When In at the Mg position in cubic ZnMg3O4 in Pm-3m (1 out of 12) is calculated with DFT (PBEsol) (remark: doubtful), the net spin moment of the cell is 0.330 μB and the largest spin moment on one atom is 0.021 μB. We ran DFT (PBEsol) on monoclinic AlGaSb2 in Cm (-1% biaxial strain in the (11-20) plane) and found that its lattice constant a is 7.423 Å, its lattice constant b is 4.358 Å and its lattice constant c is 7.060 Å. We ran DFT (PBEsol) on the (010) surface of SrPb in Cmcm (12.2 Å film) and found that its surface energy is 0.36 J/m². When a (0 0 1)-oriented surface of stishovite (SiO2) in P4_2/mnm (t_film = 8.0 Å) is calculated with r2SCAN meta-GGA (remark: doubtful: it includes the strain energy of another functional's geometry), the surface energy is 2.85 J/m². As measured, SiO2 (amorphous) has a mean surface energy of 0.259 J/m² (296 K, heat of solution). We ran WC on Li2TaNbN4 in C2/m (remark: doubtful) and found that its mean electron effective mass is 0.47 electron masses. We ran DFT (PBEsol) on a (0 1 0)-oriented surface of monoclinic Zn2CdMgTe4 in Cm (t_film = 4.4 Å) and found that its calculated smallest direct gap is 2.363 eV. We ran r2SCAN meta-GGA on a neutral As antisite on the Ga site in orthorhombic AlGa2As3 in Imm2 (relative to the pure elements, supercell of 30 atoms) (remark: doubtful: it includes the strain energy of another functional's geometry) and found that its formation energy is 2.41 eV. When Ta at the Ti position (site 1 of 3) in trigonal TiSiC2 in P3m1 (1 out of 9) is calculated with DFT (PBEsol), the substitution energy is 0.35 eV.